{"compound": "CaMgCu2P2", "space_group": "P-3m1", "system": "(11-20) face, 7.9-Å-thick slab", "method": "rMS-RPBEl", "remark": "doubtful: it includes the strain energy of another functional's geometry", "E_surf [J/m2]": 0.75}
{"compound": "YbVO4", "space_group": "I41/amd", "system": "(110) face, 4.9-Å-thick slab", "method": "HISS", "remark": "doubtful: it includes the strain energy of another functional's geometry", "E_surf [J/m2]": -0.21}
{"compound": "Nb5Ir4Rh", "space_group": "P4/mmm", "system": "(101) face, 5.6-Å-thick slab", "method": "optB88-vdW", "remark": "doubtful: it includes the strain energy of another functional's geometry", "E_surf [J/m2]": 2.96}
{"compound": "Pd2Ag7", "space_group": "P-31m", "system": "(10-10) face, 8.5-Å-thick slab", "method": "EAM (force field)", "E_surf [J/m2]": 1.25}
{"compound": "CaO2", "space_group": "Immm", "system": "(001) face, 6.8-Å-thick slab", "method": "DFT (LDA)", "remark": "doubtful: it includes the strain energy of another functional's geometry", "E_surf [J/m2]": 0.91}
{"compound": "Y3Pt2Ni", "space_group": "P21/m", "system": "(100) surface, 10.9 Å film", "method": "DFT-HSE06", "remark": "doubtful: it includes the strain energy of another functional's geometry", "E_surf [J/m2]": 1.12}
{"compound": "Cs2MgSnTe4", "space_group": "I-42m", "system": "(100) surface, 4.5 Å film", "method": "DFT-r2SCAN", "E_surf [J/m2]": 0.19}
{"compound": "BaYPd2Ga2", "space_group": "P-3m1", "system": "(11-20) face, 6.8-Å-thick slab", "method": "DFT-HSE06", "remark": "doubtful: it includes the strain energy of another functional's geometry", "E_surf [J/m2]": 0.97}
{"compound": "CrBr2", "space_group": "P42/mnm", "system": "(001) face, 9.4-Å-thick slab", "method": "DFT-PBEsol", "E_surf [J/m2]": 0.46}
{"compound": "SnGeTe2", "space_group": "Cm", "system": "(010) surface, 8.6 Å film", "method": "DFT-PBEsol", "E_surf [J/m2]": 0.31}
{"compound": "ScAlGe", "space_group": "P4/nmm", "system": "(100) face, 7.7-Å-thick slab", "method": "DFT-PBEsol", "E_surf [J/m2]": 1.31}
{"compound": "La2AgCu", "space_group": "Pmc21", "system": "(110) surface, 7.3 Å film", "method": "MACE-MPA-0 (machine-learned potential)", "E_surf [J/m2]": 0.79}
{"compound": "ordered PdGe0.5Si0.5", "space_group": "P4mm", "system": "(110) face, 14.5-Å-thick slab", "method": "HISS", "remark": "doubtful: it includes the strain energy of another functional's geometry", "E_surf [J/m2]": 0.75}
{"compound": "KAcSeTe", "space_group": "R3m", "system": "(11-20) face, 7.0-Å-thick slab", "method": "DFT-HSE06", "E_surf [J/m2]": 0.59}
{"compound": "CaO", "space_group": "P63/mmc", "system": "(11-20) face, 9.9-Å-thick slab", "method": "DFT (LDA)", "remark": "doubtful: it includes the strain energy of another functional's geometry", "E_surf [J/m2]": 0.95, "experiment": "CaO (Fm-3m): mean surface energy 1.31 J/m² (heat of solution)"}
{"compound": "Co5NiAl6", "space_group": "P2/m", "system": "(100) face, 6.0-Å-thick slab", "method": "MEAM (force field)", "E_surf [J/m2]": 1.71}
{"compound": "CoCuSn4", "space_group": "P4/mmm", "system": "(101) face, 7.2-Å-thick slab", "method": "HSE12s", "remark": "doubtful: it includes the strain energy of another functional's geometry", "E_surf [J/m2]": 0.60}
{"compound": "TlSe-type In0.5Ga0.5Te", "system": "(100) face, 8.3-Å-thick slab", "method": "r2SCAN+rVV10", "E_surf [J/m2]": 0.30}
{"compound": "TiTa2WN4", "space_group": "P3m1", "system": "(11-20) face, 7.2-Å-thick slab", "method": "PET-OMat-S (machine-learned potential)", "E_surf [J/m2]": 2.42}
{"compound": "ZnAl", "space_group": "P4/nmm", "system": "(100) surface, 4.2 Å film", "method": "PET-OMat-S (machine-learned potential)", "E_surf [J/m2]": 0.90}
{"compound": "Ta4CoAl", "space_group": "P4/mcc", "system": "(110) face, 8.8-Å-thick slab", "method": "EAM (force field)", "E_surf [J/m2]": 1.49}
{"compound": "Mg2NiCu", "space_group": "Fm-3m", "system": "(110) face, 8.7-Å-thick slab", "method": "EAM (force field)", "E_surf [J/m2]": 0.51}
{"compound": "ZrNiCuSi2", "space_group": "I-4m2", "system": "(100) face, 5.6-Å-thick slab", "method": "HISS+SOC", "remark": "doubtful: it includes the strain energy of another functional's geometry", "E_surf [J/m2]": 2.44}
{"compound": "Sr2Cu2HfSe5", "space_group": "C2/m", "system": "(010) face, 4.0-Å-thick slab", "method": "DFT-HSE06", "remark": "doubtful: it includes the strain energy of another functional's geometry", "E_surf [J/m2]": 0.36}
{"compound": "Ta5Cr", "space_group": "Cmmm", "system": "(010) surface, 13.6 Å film", "method": "DFT-r2SCAN", "E_surf [J/m2]": 2.54}
{"compound": "Mn3Ge", "space_group": "P63/mmc", "system": "(10-11) surface, 9.0 Å film", "method": "DFT-HSE06", "remark": "doubtful: it includes the strain energy of another functional's geometry", "E_surf [J/m2]": 1.18}
{"compound": "TiPdSi", "space_group": "Pnma", "system": "(010) surface, 3.7 Å film", "method": "DFT-PBEsol", "E_surf [J/m2]": 2.23}
{"compound": "In5N2P2Sb", "space_group": "I-4m2", "system": "(100) surface, 7.8 Å film", "method": "DFT (LDA)", "remark": "doubtful: it includes the strain energy of another functional's geometry", "E_surf [J/m2]": 0.64}
{"compound": "Y2CoMnO6", "space_group": "P21/c", "system": "(010) face, 11.1-Å-thick slab", "method": "PET-OMat-S (machine-learned potential)", "E_surf [J/m2]": 1.18}
{"compound": "Ta2Nb", "space_group": "P-3m1", "system": "(10-10) face, 4.0-Å-thick slab", "method": "PET-MAD-S 1.6 (machine-learned potential)", "E_surf [J/m2]": 2.85}
{"compound": "La4CoBi2", "space_group": "I4/mmm", "system": "(100) face, 7.4-Å-thick slab", "method": "DFT-r2SCAN", "E_surf [J/m2]": 0.77}
{"compound": "Cu2Ge3O8", "space_group": "C2/m", "system": "(100) face, 14.4-Å-thick slab", "method": "r2SCAN+D3(BJ)", "remark": "not the ground state; doubtful: it includes the strain energy of another functional's geometry", "E_surf [J/m2]": 0.85}